{"compound": "HfSi3O8", "space_group": "Fmm2, no. 42", "method": "r²SCAN", "formation enthalpy [eV atom⁻¹]": -3.2}